InGaB2N3Sb (Cm) was studied in DFT (PBEsol), where its ΔH_f equals -0.3 eV atom⁻¹.